Calculated properties

When a freestanding sheet of VAsBr (P3m1) (2-layer slab) is calculated with PBE+D2, the density of states within about 0.2 eV of the Fermi level is 0.831 states/eV per atom, the spin polarisation near the Fermi level is 17.59 % and the largest spin moment on one atom is 0.621 μB.
We ran GGA-PBEsol on a slab cut parallel to the (100) plane of TaMoGe₂Si₂ (approximately 8 Å thick, indexed in the unit cell of the ordered structure) and found that its density of states within about 0.2 eV of the Fermi level is 0.596 states/eV per atom.
When Mo₂Cr (I4/mmm) is calculated with GGA-PBEsol, the density of states within about 0.2 eV of the Fermi level is 0.699 states/eV per atom and the mean Fermi velocity is 5.847 10⁵ m/s.
We ran GGA-PBE on a slab cut parallel to the (111) plane of Ag₃In (t ≈ 10 Å, outermost In atoms replaced with Bi) (remark: doubtful) and found that its density of states within about 0.2 eV of the Fermi level is 0.313 states/eV per atom.
When ordered Zr₀.₅Ti₀.₅Si₂(010) (Amm2) (3.6 Å thick) is calculated with optB88-vdW, the density of states within about 0.2 eV of the Fermi level is 1.016 states/eV per atom.
We ran WC on Mg₂Zn (C2/c) and found that its density of states within about 0.2 eV of the Fermi level is 0.312 states/eV per atom.
When WC-type TaAs is calculated with GGA-PBE, the density of states within about 0.2 eV of the Fermi level is 0.144 states/eV per atom.
We ran PW91 on a slab cut parallel to the (001) plane of TiSi₂ (t ≈ 7 Å, outermost Si atoms replaced with Ta) and found that its density of states within about 0.2 eV of the Fermi level is 1.117 states/eV per atom.
We ran LDA on MoFe₂B₄(001) (Immm) (12.5 Å thick) and found that its density of states within about 0.2 eV of the Fermi level is 0.579 states/eV per atom, its spin polarisation near the Fermi level is -46.42 % and its largest spin moment on one atom is 1.532 μB.
When a freestanding sheet of TaNI (P3m1) (1-layer) is calculated with GGA-PBEsol, the density of states within about 0.2 eV of the Fermi level is 0.572 states/eV per atom.
When CoFe (Pm-3m) is measured, the ordered moment is 2.8 μB (for Fe, ordered alloy, approximate, neutron diffraction and magnetization). When CoFe (R-3m) is calculated with GGA-PBE, the density of states within about 0.2 eV of the Fermi level is 1.083 states/eV per atom, the mean Fermi velocity is 2.872 10⁵ m/s, the spin polarisation near the Fermi level is -63.89 % and the largest spin moment on one atom is 2.537 μB.
We ran LDA on ullmannite NiSbS(001) (8.8 Å thick) and found that its density of states within about 0.2 eV of the Fermi level is 0.474 states/eV per atom.
We ran GGA-PBEsol on L21 LuAu₂In(110) (7.4 Å thick) and found that its density of states within about 0.2 eV of the Fermi level is 0.537 states/eV per atom.
We ran PBE+D3(BJ) on a sheet of Nb5S8 (C2/m) (1 layer) (remark: doubtful) and found that its density of states within about 0.2 eV of the Fermi level is 0.345 states/eV per atom.
We ran WC on the (110) surface of Hf2Au (I4/mmm) (9.1 Å film) and found that its density of states within about 0.2 eV of the Fermi level is 1.326 states/eV per atom.
We ran GGA-PBE on FeB-type TiSi (Pnma) and found that its density of states within about 0.2 eV of the Fermi level is 0.296 states/eV per atom.
When a freestanding sheet of Mo₂VS₄Se₂ (Cm) (1-layer) is calculated with PBE+D3(BJ), the density of states within about 0.2 eV of the Fermi level is 0.514 states/eV per atom.
When Ni₂Al₅(100) (C2/m) (4.4 Å thick) is calculated with LDA, the density of states within about 0.2 eV of the Fermi level is 0.592 states/eV per atom.
When orthorhombic WP₂(010) (16.8 Å thick) is calculated with GGA-PBEsol, the density of states within about 0.2 eV of the Fermi level is 0.332 states/eV per atom.
When a freestanding sheet of NbMoS₂Se₂ (Pm) (2-layer slab) is calculated with PBE+D3(BJ), the density of states within about 0.2 eV of the Fermi level is 0.452 states/eV per atom.
We ran PBE+D3(BJ) on a freestanding sheet of 2H-TaS₂ (3-layer slab) and found that its density of states within about 0.2 eV of the Fermi level is 0.740 states/eV per atom.
When CSi2 (P3m1) is calculated with LDA, the density of states within about 0.2 eV of the Fermi level is 0.216 states/eV per atom.
When AgCu₂AuSn₂(100) (I4mm) (6.2 Å thick) is calculated with GGA-PBEsol (remark: doubtful), the density of states within about 0.2 eV of the Fermi level is 0.383 states/eV per atom.
When Mg₃Au(0001) (P6₃/mmc) (8.5 Å thick) is calculated with GGA-PBE, the density of states within about 0.2 eV of the Fermi level is 0.389 states/eV per atom.